r2SCAN meta-GGA gives Ba2MoO5 (space group P1) (remark: signs depend on the cell's orientation) a piezoelectric strain coefficient d11 of -6.8 pC/N, a piezoelectric strain coefficient d12 of 3.9 pC/N, a piezoelectric strain coefficient d13 of 0.6 pC/N, a piezoelectric strain coefficient d14 of 0.5 pC/N, a piezoelectric strain coefficient d15 of 0.1 pC/N and a piezoelectric strain coefficient d16 of 0.1 pC/N.
r2SCAN+U and HSE06 predicts that CrMgO12P3Ti (space group R3c) (remark: signs depend on the cell's orientation) has a piezoelectric strain coefficient d15 of -2.1 pC/N, a piezoelectric strain coefficient d22 of 0.4 pC/N, a piezoelectric strain coefficient d31 of -0.1 pC/N and a piezoelectric strain coefficient d33 of -0.4 pC/N.
r2SCAN and HSE06 gives AgBaF6Pd (space group P1) (remark: signs depend on the cell's orientation) a piezoelectric strain coefficient d21 of 0.7 pC/N, a piezoelectric strain coefficient d22 of -3.4 pC/N, a piezoelectric strain coefficient d23 of 2.9 pC/N, a piezoelectric strain coefficient d24 of 6.8 pC/N, a piezoelectric strain coefficient d25 of 0.5 pC/N and a piezoelectric strain coefficient d26 of 1.0 pC/N.
r2SCAN+U and HSE06 predicts that CoO12TiV4 (space group C2) (remark: signs depend on the cell's orientation) has a piezoelectric strain coefficient d34 of 4.4 pC/N and a piezoelectric strain coefficient d36 of 3.9 pC/N.
r2SCAN+rVV10 and r2SCAN gives ordered AgInSe0.5S1.5 (space group C2) (remark: signs depend on the cell's orientation) a piezoelectric strain coefficient d14 of 1.3 pC/N, a piezoelectric strain coefficient d16 of -15.5 pC/N, a piezoelectric strain coefficient d21 of -6.8 pC/N, a piezoelectric strain coefficient d22 of -2.7 pC/N, a piezoelectric strain coefficient d23 of 9.2 pC/N and a piezoelectric strain coefficient d25 of 8.5 pC/N.
r2SCAN meta-GGA predicts that AlB4BiGa2O12 (space group C2) (remark: signs depend on the cell's orientation) has a piezoelectric strain coefficient d14 of 3.4 pC/N, a piezoelectric strain coefficient d16 of -0.1 pC/N, a piezoelectric strain coefficient d21 of -4.0 pC/N, a piezoelectric strain coefficient d22 of 3.3 pC/N, a piezoelectric strain coefficient d23 of 0.7 pC/N and a piezoelectric strain coefficient d25 of 2.1 pC/N.
r2SCAN and HSE06 gives BGd3O9W (space group P6_3) (remark: signs depend on the cell's orientation) a piezoelectric strain coefficient d14 of -4.4 pC/N, a piezoelectric strain coefficient d15 of 10.1 pC/N, a piezoelectric strain coefficient d31 of 0.5 pC/N and a piezoelectric strain coefficient d33 of 1.7 pC/N.
r2SCAN meta-GGA gives Ge3O9RbTa (space group P-6c2) (remark: signs depend on the cell's orientation) a piezoelectric strain coefficient d22 of -0.2 pC/N.
r2SCAN meta-GGA predicts that LaMg2N4Ta (space group Pmn2_1) (remark: signs depend on the cell's orientation) has a piezoelectric strain coefficient d15 of 1.8 pC/N, a piezoelectric strain coefficient d24 of 13.6 pC/N, a piezoelectric strain coefficient d31 of 6.5 pC/N, a piezoelectric strain coefficient d32 of 5.7 pC/N and a piezoelectric strain coefficient d33 of -13.0 pC/N.
r2SCAN+rVV10 and r2SCAN predicts that AgGaSe4Sn (space group I-4) (remark: signs depend on the cell's orientation) has a piezoelectric strain coefficient d14 of 7.1 pC/N, a piezoelectric strain coefficient d15 of 0.6 pC/N, a piezoelectric strain coefficient d31 of 3.7 pC/N and a piezoelectric strain coefficient d36 of 10.8 pC/N.
r2SCAN+rVV10 and r2SCAN predicts that Ag3VSe4 (space group P-43m) (remark: signs depend on the cell's orientation) has a piezoelectric strain coefficient d14 of -25.1 pC/N.
r2SCAN+rVV10 and r2SCAN gives ordered CdTe0.75S0.25 (space group Pmm2) (remark: signs depend on the cell's orientation) a piezoelectric strain coefficient d15 of 6.9 pC/N, a piezoelectric strain coefficient d24 of -7.1 pC/N, a piezoelectric strain coefficient d31 of 3.4 pC/N, a piezoelectric strain coefficient d32 of -2.5 pC/N and a piezoelectric strain coefficient d33 of -1.0 pC/N.
r2SCAN+rVV10 and r2SCAN predicts that ordered Mg0.5Hg0.5Se (space group R3m) (remark: signs depend on the cell's orientation) has a piezoelectric strain coefficient d15 of 0.5 pC/N, a piezoelectric strain coefficient d22 of 8.6 pC/N, a piezoelectric strain coefficient d31 of 4.0 pC/N and a piezoelectric strain coefficient d33 of -8.7 pC/N.
r2SCAN meta-GGA gives cervantite (diantimony tetroxide) (remark: signs depend on the cell's orientation) a piezoelectric strain coefficient d15 of -8.8 pC/N, a piezoelectric strain coefficient d24 of 3.7 pC/N, a piezoelectric strain coefficient d31 of -0.2 pC/N, a piezoelectric strain coefficient d32 of 1.6 pC/N and a piezoelectric strain coefficient d33 of 0.5 pC/N.
r2SCAN+rVV10 and r2SCAN predicts that half-Heusler RhSbTh (remark: signs depend on the cell's orientation) has a piezoelectric strain coefficient d14 of 6.9 pC/N.
r2SCAN+U+rVV10 and HSE06 gives Mn2O9V (space group P2_1) (remark: signs depend on the cell's orientation) a piezoelectric strain coefficient d14 of 0.2 pC/N, a piezoelectric strain coefficient d16 of 23.8 pC/N, a piezoelectric strain coefficient d21 of -1.3 pC/N, a piezoelectric strain coefficient d22 of 9.0 pC/N, a piezoelectric strain coefficient d23 of 1.6 pC/N and a piezoelectric strain coefficient d25 of 0.1 pC/N.